Calculated properties

[HSE06 ΔSCF] a-HfO2/a-SiO2 stack, O atom (bonded to 1 Si at 1.63 Å and 2 Hf at 2.15 to 2.17 Å; 4.7 Å from the defect's centre; 0.2 Å into the amorphous SiO2 from the interface) at an O vacancy with added 2 F (charge 0; 0.8 Å into the amorphous HfO2 from the interface) in a stack (remark: atoms' shifts narrowly missed their lab check; one small model of the interface; includes a wider rearrangement of the stack; includes this model's interface dipole): O 1s core-level shift with respect to the mean binding energy in the interior of a-HfO2 without the defect = 1.07 eV
[transition-state theory on r2SCAN+rVV10] one adsorbed Al atom at a B-type step (triangular microfacet) of Al(111) with an alternating Al–Ta step edge (remark: this method missed its lab check on barriers; the added element's arrangement is assumed; the prefactor is assumed, and may be tenfold off): Γ_edge per path for hops along the step foot at 25 °C = 46000 s⁻¹, Γ_edge per path for hops along the step foot at 100 °C = 1.7e+06 s⁻¹, Γ_edge per path for hops along the step foot at 250 °C = 1e+08 s⁻¹, Γ_edge per path for hops along the step foot at 400 °C = 9.8e+08 s⁻¹
[r2SCAN+rVV10] BSG dielectric containing four boron atoms per 15 silicon atoms (represented by Si30B8O72), one HF molecule, at one cell's bottleneck, in a ring of 8 Si and 8 O atoms, centred 2.22 Å from the nearest atom of the undisturbed glass, closest contact H to O 1.70 Å (remark: not checked against measurements; the glass is a bond-switching model): permeation activation energy E_P (maximum along the most favorable pathway through the glass, measured from the free gas) = -0.03 eV, migration barrier from the lowest-energy site to the highest saddle point on the most favorable path through the glass = 0.62 eV, permeation-barrier zero-point correction ΔE_ZPE = 0.08 eV
[DFT-HSE06] c-In2O3, Ti_In–O_i complex, charge +2, spin 1/2, on the In site with 6 O at a mean 2.19 Å, about C1 symmetry, nucleus: O with 1 Ti at 1.92 Å and 3 In at 2.23 to 2.36 Å, 2.46 Å from the atom with the most spin: isotropic ¹⁷O HFCC = -0.06 MHz, A_dip(¹⁷O) (A∥ = A_iso + 2A_dip) = -5.45 MHz, C_Q(¹⁷O) = 1.99 MHz, asymmetry of the EFG tensor = 0.10, N↑ − N↓ in the atom's Voronoi cell = 0.030 electrons, p-projected spin magnetization within the atom's PAW sphere = 0.028 electrons
[harmonic transition-state theory on RPBE//rev-vdW-DF2] the reaction C2* → 2 C* on Al/Cu-terminated θ-CuAl2(101) (remark: the surface itself rearranges): log10(k_f/s⁻¹) at 200 °C = -3.9, log10(k_f/s⁻¹) at 300 °C = -1.0, log10(k_f/s⁻¹) at 400 °C = 1.1, 300 °C reverse rate constant per site at unit coverages, log10(k/s⁻¹) = 0.1
[r2SCAN+rVV10] hydroxylated monoclinic HfO2(-111) with 2.3 terminal and 2.3 bridging OH/nm², reaction O-H* + O-Zr(NMe2)3* → (O)2Zr(NMe2)2* + HNMe2 (later ligand exchange; following O-H* + Zr(NMe2)4 → O-Zr(NMe2)3* + HNMe2; the grafted Zr is bonded to two O of the surface), surface cell area 1.31 nm² (remark: other bonds change too): zero-point energy correction to the reaction energy to the separated products = 0.00 eV
[HSE06 ΔSCF on r2SCAN geometries] amorphous multicomponent oxide with In, Ga and Zn cations in a mole ratio of 2:3:1, O atom (of a hydroxyl; neighbours Ga at 1.97 Å (which has 5 O), Ga at 1.97 Å (5 O); H at 0.974 Å; 0.97 Å from the defect) at interstitial H (charge +1; as a hydroxyl; nearest metals Ga at 2.4 Å, Ga at 2.5 Å, Ga at 2.9 Å, Ga at 2.9 Å and In at 3.4 Å) (remark: a learned potential made the glass; without the cell's charged background, about 0.2 eV higher per unit of positive charge): O 1s core-level shift (CLS) from the mean O binding energy in the pristine film = 1.48 eV
[DFT-PBEsol] B diffusion along the coincidence interface of Ir(111) with Si-terminated 3C-SiC(111), matched at 4:3 surface cells, rotated by 30°, SiC strained by 1.9% and 1.9% (remark: the same calculation in r2SCAN missed its lab check; an idealized interface): segregation energy, E_seg, with respect to the most stable bulk site in Ir (negative for attraction) = -1.28 eV